Calculated properties

| Compound | Symmetry | System | Theory | Remark | Result |
|---|---|---|---|---|---|
| MgO(100), starting from the clean surface, with 0.7 O per nm² each exchanged for 2 Br | - | removal of one surface atom as MgBr2(g), 1.41 nm² surface cell | HSE06//r2SCAN+rVV10 | not checked against measurements; an upper bound | removal energy (at the easiest site found, with any ligands taken from the surface) 4.98 eV |
| InGaZnO₄ in the R3m structure with 25% Al occupancy of the Zn positions (dopant density 3.1×10²¹ cm⁻³) | - | crystal with Ga and Zn in separate layers, periodic array of neutral dopants, at the undoped r2SCAN lattice, site symmetry 3m | r2SCAN | not checked against measurements | mean nearest-neighbor distance of Al 1.810 Å; shortest nearest-neighbor distance of Al 1.808 Å; longest nearest-neighbor distance of Al 1.810 Å; displacement of Al from the lattice site 0.00 Å; mean nearest-neighbor distance of the replaced atom in the undoped host 1.987 Å |
| bare TiN(100) slab | - | MoOF4 adsorbed on a full inhibitor layer of acetylacetone (enol) (bound by Hacac → C5H7O2* + ½ H2; 3.4 per nm²), less one molecule per cell,, lateral cell area 1.78 nm², under 10 Pa of gas | transition-state theory on optB88-vdW//r2SCAN+rVV10 | not checked against measurements; its electronic state is in doubt; with estimated vibrations | log10 of the equilibrium fractional coverage by the intact molecule, ignoring reactions (400 °C) 0.0 |
| the gas-phase dissociative electron attachment e⁻ + SnMe3(OAc) → SnMe2(OAc) + CH3⁻ | - | - | B2GP-PLYP-D3(BJ)//ωB97X-D3(BJ) | not checked against measurements | thermochemical threshold energy at 0 K 2.97 eV |
| ScPtGe | Pnma | relaxed using the r2SCAN functional, b the shortest axis and c the longest | HSE06 | - | ballistic conductance per area (across the (001) plane) 0.281 ×10¹⁵ S/m²; ballistic conductance per area (across the (100) plane) 0.370 ×10¹⁵ S/m²; ballistic conductance per area (across the (010) plane) 0.560 ×10¹⁵ S/m²; ballistic conductance per area (across the (110) plane) 0.502 ×10¹⁵ S/m²; ballistic conductance per area (across the (101) plane) 0.343 ×10¹⁵ S/m²; ballistic conductance per area (across the (011) plane) 0.514 ×10¹⁵ S/m² |
| InGaZnO₄ | P2/m | P(O), Ga and Zn ordered in rows, charge +2, spin 1/2, on the O site with 2 Ga and 2 Zn at a mean 2.03 Å, about C1 symmetry, nucleus: Ga with 4 O at 1.85 to 2.18 Å and 1 P at 2.32 Å, 2.32 Å from the atom with the most spin | r2SCAN on HSE06 geometries | this charge is never the stable one; the isotropic part lacks core polarization; in a test radical the isotropic part was over 25% off the all-electron value | isotropic ⁶⁹Ga hyperfine coupling a 2.52 MHz; axial ⁶⁹Ga hyperfine coupling b (A∥ = a + 2b) 7.70 MHz |
| HfCo₂Si₂ | I4/mmm | (111)-oriented single crystal, current in the (111) plane at 90° to [1-10], completely diffuse boundary scattering at the surfaces | r2SCAN + a Boltzmann size-effect model | not checked against measurements; its bulk resistivity comes from a calculation that missed its lab check | square-wire resistivity at 295 K (5 nm wide) 23.0 μΩ cm; square-wire resistivity at 295 K (10 nm wide) 15.5 μΩ cm; square-wire resistivity at 295 K (20 nm wide) 11.7 μΩ cm |
| InMe3 adsorbed on bare CoSi2(111), ending in a Si-Co-Si trilayer | - | non-dissociative adsorption, θ = 0.91 nm⁻² | r2SCAN+rVV10 | at best metastable, as a reacted form is lower in r2SCAN+rVV10 | net Bader charge on the adsorbate -0.05 e; work function change on adsorption 0.13 eV |
| intermediate in the aqueous cleavage of the Si-Si bond of Si(SiH3)F2-SiH3 (a cluster model of silicon) by HF | - | 3 further explicit waters, etchant at 1 mol/L, associative path; at this point: adduct | B3LYP-D4/C-PCM | - | Si-Si distance (bond to the leaving group) 2.351 Å |
| amorphous SiO2 with 4.1 OH per nm² | - | reaction O-H* + SiH2Me2 → O-SiHMe2* + H2 (first ligand exchange), 1.45 nm² cell | HSE06-D3(BJ)//r2SCAN+rVV10 with a ωB97M-V cluster correction | r2SCAN+rVV10 missed its lab check on barriers; one patch of a glass that a learned potential made | activation barrier (from the adsorbed state) 1.82 eV; transition-state energy (relative to the separated reactants) 1.13 eV; reverse barrier (from the adsorbed products) 2.50 eV; overall barrier (largest rise from any state to a later one, desorption included) 1.82 eV |
| bare Si(100) in the p(2×2) buckled-dimer reconstruction | - | B2H6 adsorbed, 1.18 nm² supercell | r2SCAN+rVV10 | - | molecular adsorption energy (negative if bound) -0.42 eV |
| gaseous GaMe3(AsH3) | - | name: (arsine)trimethylgallium | B2GP-PLYP-D3(BJ)//ωB97X-D3(BJ) | not checked against measurements; the ion is at best metastable | anion vertical detachment energy 1.43 eV |
| clean Rh(111) | - | surface Rh atom (bonded to H and 9 Rh; level with the adsorbate-free surface's top heavy atom; one of 4 alike) beside reacted Si2H6 (split into H2Si2 (on Rh) and 4 × H (on Rh)), coverage 1.01 × 10¹⁴ cm⁻² | r2SCAN on r2SCAN+rVV10 geometries | other products may be lower | Bader charge of Rh (ground state) 0.01 e; Bader charge of Rh (with the core hole, counting its charge) -0.12 e; range of the initial-state Rh 3d5/2 shifts over the like atoms (highest less lowest) 0.07 eV |
| gas-phase dissociation MeSH⁺ → SMe + H⁺ | - | parent molecule: methanethiol | ωB97M-V//ωB97X-D3(BJ) | not checked against measurements | dissociation energy at 0 K 7.77 eV |
| Cl_O in the Ru(0001)/a-SiO₂/Ru(0001) stack with 1.1 excess O per nm² | - | site in the amorphous SiO₂ film with 2 Si bonds, 9.8 Å from the electrode's outermost plane at interface 2, 10.5×10¹³ cm⁻² | r2SCAN | one site in one model; the defect moves or rebonds away from this site; another charge is nearly as low | charge state at the electrode's Fermi level 0.00 e; number of Bader electrons that the electrode gains from the defect -0.01; Bader charge of the Cl atom -0.77 e; length of the Cl atom's shortest bond, to Si 2 Å |
| the reaction SiFI3* → SiI3* + F* on Ru/Si-terminated CsCl-type RuSi(110) | - | - | optB88-vdW//rev-vdW-DF2 | not checked against measurements | reaction energy (each species adsorbed separately) -1.04 eV |